Task: estimate the r2SCAN on HSE06 geometries result for Ti on Al's site next to interstitial H in wurtzite AlN (P63mc) (charge -1, spin 1/2, about Cs symmetry, nucleus: N with 3 Al at 1.85 to 1.87 Å and 1 Ti at 2.09 Å, 2.09 Å from the atom with the most spin).
Answer: quadrupole coupling eQVzz/h of ¹⁴N 0.60 MHz and net spin on the atom (in its Voronoi cell) 0.022 electrons

Q: What does rev-vdW-DF2 give for SiH₄(ad) on a Mo(321) slab preloaded with 1.8 acac ligands per nm² (1.67 nm² cell, acac: acetylacetonate) (remark: an adsorbed state may be short-lived; it may split as it lands; the layer has a lower arrangement that the search missed)?
A: The shortest bond from adsorbate Si to surface Mo is 2.57 Å, the shortest bond from adsorbate H to surface Mo is 1.80 Å and the longest Si-H bond length within the adsorbate is 1.86 Å.

Task: estimate the LAK on r2SCAN geometries result for an O atom (bonded to 4 Zn; 3.98 Å from the defect) at an O vacancy holding one H (charge +1; as H on metal; the missing O was bonded to 1 Ga and 2 Zn; nearest metals Zn at 1.8 Å, Ga at 1.8 Å, Ga at 2.8 Å, Zn at 2.9 Å and Zn at 3.4 Å) in In-Ga-Zn oxide (amorphous, 1:3:6 metal atomic ratio) (remark: such values missed their lab check; a learned potential made the glass).
Answer: quadrupole coupling C_Q of ¹⁷O 2.80 MHz

Task: estimate the r2SCAN+rVV10 result for polar orthorhombic (Pca21) Hf0.5Zr0.5O2 with Ba on 6.25% of the cation sites and compensating vacancies on 3.12% of the O sites (clamped to the polar phase's (001) plane at +2% biaxial strain, in its own lowest orientation, one quasi-random Hf15Zr15Ba2O62 cell).
Answer: volume per cation site 34.64 Å³ and mean in-plane stress (positive if tensile) 3.8 GPa

Q: What does PBEsol on HSE06 geometries give for the C-Ga pair (C_As–Ga_As) in gallium monoarsenide (charge 0, spin 1/2, about Cs symmetry, nucleus: As with 4 Ga at 2.45 to 2.47 Å, 4.02 Å from the atom with the most spin, mean of 2 alike) (remark: probably depends on the cell's size; the sign means little, as η is near 1)?
A: The quadrupole coupling eQVzz/h of ⁷⁵As is 14.2 MHz.

Q: What does r2SCAN ΔSCF on r2SCAN+rVV10 geometries give for a Cl atom (in Cl3Si; bonded to Si, and to Hf of the surface; Cl-Si 2.22 Å, Cl-surface Hf 2.67 Å) of the adsorbed product of the step SiCl3* → SiCl2* + Cl* (earlier: Si2Cl6 dissociates at its bond to SiCl3; SiCl3 = trichlorosilyl) on bare m-HfO₂(1̄11) surface (0.76 nm⁻² coverage) (remark: its lab check passed, but had no case like this; the product may have lower forms)?
A: The core-level Cl 2p3/2 binding energy (from the vacuum level of the adsorbate-free surface, calibrated to one measured line) is 204.70 eV.

Task: estimate the result of a mean-field microkinetic model on r2SCAN+rVV10//rev-vdW-DF2 (worse than guessing on published processes) for thermal ALD of Ti₅Si₃ on Si/Ti-terminated Ti₅Si₃(0001) using TiI₄ and then SiH₄ (doses: 10 Pa for 2 s then 100 Pa for 10 s, with 5 s purges) (remark: this model missed its lab check; no growth of Ti5Si3, with solid TiH2 favoured; that may be false, as this functional puts deposition too far uphill).
Answer: net Si growth per cycle (100 °C) 0.00 atoms/nm² and net Ti growth per cycle (100 °C) 0.00 atoms/nm²

Task: estimate the ωB97M-V//r2SCAN+rVV10 result for the ligand transfer F* + AlCl(CH3)2 → CH3* + AlFCl(CH3), which hands CH3 to a top Zr atom (originally bonded to 5 F and 3 O; already with 2 CH3 in place of as many F) on fluorinated monoclinic ZrO2(-111), with 18.0 F per nm² (1.33 nm² cell) (remark: r2SCAN+rVV10 missed its lab check on barriers; a higher saddle may lie on the way; a surface atom is also pulled from its site; the barrier may be largely the molecule's release from another site; the starting surface has a lower form; the surface is metastable, as it has a lower form).
Answer: activation barrier (from the adsorbed state) 1.61 eV, transition-state energy (relative to the separated reactants) 0.15 eV, reverse barrier (from the adsorbed products) 1.11 eV and overall barrier (largest rise from any state to a later one, desorption included) 2.83 eV

Q: What does r2SCAN on HSE06 geometries give for the F-Y pair (F_O–Y_Ti) in anatase (titanium(IV) oxide) (charge +1, spin 1/2, about C2v symmetry, nucleus: Y with 5 O at 2.14 to 2.33 Å and 1 F at 2.22 Å, part of the defect, 2.33 Å from the atom with the most spin) (remark: a lower, rearranged state exists)?
A: The net spin on the atom (in its Voronoi cell) is -0.002 electrons.

Task: estimate the r2SCAN+rVV10 on r2SCAN geometries result for Zr interstitial in hydrogenated amorphous silicon carbonitride (a-SiCN:H, 39 at.% H) (charge 0 e, most stable site in each amorphous cell, cell-averaged) (remark: not checked against measurements; the glass is a bond-switching model).
Answer: solution energy (against bulk Zr) -0.03 eV and solution energy (against a free Zr atom) -5.99 eV

Q: What does HSE06 give for the B-vacancy pair (B_C–V_C) in cubic carbon (Fd3̄m) (M_tot = 1 μ_B at q = 0, M_tot = 2 μ_B at q = -1) (remark: such values missed their lab check)?
A: The emission width at 0 K (electron capture at charge 0) is 0.23 eV and the emission width at 0 K (hole capture at charge -1) is 0.24 eV.

Q: What does HSE06 on r2SCAN geometries give for an H atom (neighbours Ga at 1.68 Å (which has 4 O), In at 1.90 Å (5 O); nearest O at 2.30 and 2.40 Å) at interstitial H (charge -1; as H on metal; nearest metals Ga at 1.7 Å, In at 1.9 Å, Ga at 3.0 Å, In at 3.2 Å and In at 3.4 Å) in amorphous indium gallium oxide with an atomic In:Ga ratio of 2:1 (remark: such values missed their lab check, which had only other elements; a learned potential made the glass; the structure isn't a minimum in HSE06; usually not the lowest form at this charge)?
A: The quadrupole coupling C_Q of ²H is 0.063 MHz and the field-gradient asymmetry η is 0.40.

Task: estimate the transition-state theory with Eckart tunneling on ωB97M-V//ωB97X-D3(BJ) result for the gas-phase oxygen transfer PtCl2(CO)2 + N2O → PtOCl2(CO)2 + N2 (remark: this method missed its lab check on rates; a lower saddle may exist; needs a change of spin, so may be far slower; a path in another spin may be far faster; strong spin-orbit coupling is left out; a far lower saddle may exist).
Answer: log10 of the reaction probability per collision (100 °C, triplet path, high-pressure limit) -47.1, log10 of the reaction probability per collision (200 °C, triplet path, high-pressure limit) -37.8, log10 of the reaction probability per collision (300 °C, triplet path, high-pressure limit) -31.7 and log10 of the reaction probability per collision (400 °C, triplet path, high-pressure limit) -27.4

Q: What does r2SCAN+rVV10 give for the reaction Ga-O + H2O → Ga-OH + H-O of one molecule with one Ga-O bond in InGaZnO₄ (amorphous) (representative Ga–O bond of 1.84 Å, attacked Ga 4-coordinated by O, leaving O bonded to 2 Ga and 1 Zn at 118° and 122° to the bond, reactant complex with the molecule alongside) (remark: a learned potential made the glass; other bonds change too)?
A: The Bader charge of the attacked Ga is 1.84 e, the Bader charge of the leaving O is -1.30 e, the Bader charge of the molecule's O is -1.31 e and the Bader charge of the transferred H is 0.64 e.

Q: What does r2SCAN give for substitutional Rh on the Mo site (Rh_Mo) in cubic trimolybdenum silicide (Pm3̄n) (remark: not checked against measurements)?
A: The solution energy (against bulk Rh and bulk Mo) is 0.70 eV.

Task: estimate the PBEsol ΔSCF on r2SCAN+rVV10 geometries result for an O atom (in C2H3O2; bonded to C, and to Sn of the surface) of the adsorbed product of the step OH* + AcOH → OAc* + H2O on hydroxylated rutile SnO2(110), with 4.7 terminal OH and 4.7 bridging OH per nm² (coverage 0.78 per nm²) (remark: not checked against measurements; the product may have lower forms).
Answer: core-level O 1s binding-energy shift (relative to O bonded to C in gaseous AcOH) -1.15 eV

Task: estimate the LAK on r2SCAN geometries result for an O atom (bonded to 4 In; 2.96 Å from the defect) at an O vacancy with one H 3.1 Å away (charge -1; as H on metal; the missing O was bonded to 3 In; the metals nearest to the vacant site are In at 1.5 Å, In at 2.1 Å, In at 2.4 Å, Zn at 2.4 Å and In at 3.6 Å) in amorphous indium zinc oxide with an atomic In:Zn ratio of 2:1 (remark: such values missed their lab check; a learned potential made the glass; it may ionize in a larger cell; metals trap two of the electrons, and in HSE06 such forms are almost never as stable as charge +1; includes a lasting rearrangement of the glass).
Answer: quadrupole coupling C_Q of ¹⁷O 1.06 MHz

Task: estimate the dielectric-dependent range-separated hybrid r2SCAN result for freestanding 1T-ZrS₂ monolayer with one Pt adatom.
Answer: most stable charge with Fermi level in mid gap 0.00 e, highest stable charge 2 e and lowest stable charge -1 e

Q: What does ωB97X-D3(BJ) give for the reactant complex of the gas-phase protolysis Ti(CH3CH(CH3)O)4 + HCOOH → Ti(CH3CH(CH3)O)3(HCOO) + CH3CH(CH3)OH (singlet)?
A: The H-O distance (bond that the reaction forms) is 1.42 Å and the H-O Mayer bond order (bond that the reaction forms) is 0.23.

Task: estimate the transition-state theory on RPBE with rev-vdW-DF2's prefactor result for an Y monomer on the bare TiN(111) surface with Ti termination (remark: the same calculation in r2SCAN+rVV10 missed its lab check on barriers; the program warned about an electronic state; the slab's magnetism may be an artefact; only a scale, as the barrier is under 3 kT).
Answer: rate per path of hopping in the easiest direction (25 °C) 8.8e+10 s⁻¹, rate per path of hopping in the easiest direction (100 °C) 1.4e+11 s⁻¹, rate per path of hopping in the easiest direction (250 °C) 2.5e+11 s⁻¹ and rate per path of hopping in the easiest direction (400 °C) 3.4e+11 s⁻¹

Q: What does LC-ωPBE-D3(BJ)/SMD//B3LYP-D4 give for the aqueous reaction SiF₃-NHSiF₃ + OH⁻ (Si–N scission, SiN_x cluster model) (explicit solvation by 3 further H2O, 1 mol dm⁻³ etchant, by an associative mechanism) (remark: this method missed its lab check; the change with temperature is unreliable; ωB97M-V's Si-N barriers are far below those from measured etch rates)?
A: The log10 of the Eyring rate per bond in s⁻¹ (80 °C, 1 mol/L of etchant) is 0.6.

Task: estimate the rev-vdW-DF2 result for the reaction NiCp(NO)(g) + 5 H2O2(g) → Ni(s) + 5 CO2(g) + 15/2 H2(g) + NO(g) (remark: this method missed its lab check, putting depositions too far uphill).
Answer: electronic reaction energy -12.26 eV, reaction free energy with each gas at 1 bar (200 °C) -17.92 eV, reaction free energy with each gas at 1 bar (300 °C) -18.80 eV and reaction free energy with each gas at 1 bar (400 °C) -19.69 eV

Task: estimate the HISS result for the N-Sn pair (N_Ge–Sn_Ge) in germanium (M_tot = 0 μ_B at q = +1, M_tot = 1 μ_B at q = 0) (remark: from an extrapolated curve; such barriers missed their lab check, and real ones can be far lower).
Answer: classical capture barrier from the configuration-coordinate curves (electron capture at charge +1) 1.90 eV

Q: What does HSE06 give for Ca on Ga's site next to a vacancy of Ga in beta-Ga2O3 (C2/m) (on the Ga site with 4 O neighbours at a mean 1.84 Å and the Ga site with 4 O neighbours at a mean 1.84 Å, net spin 3 μB at charge +3 and 4 μB at charge +2) (remark: it has rearranged away from the named sites; the same atoms are lower as another defect; the spin is unsure; one charge is never the lowest (negative U); from an extrapolated curve; such values missed their lab check)?
A: The relaxation energy (charge +3, from the geometry of charge +2) is 3.14 eV and the relaxation energy (charge +2, from the geometry of charge +3) is 4.27 eV.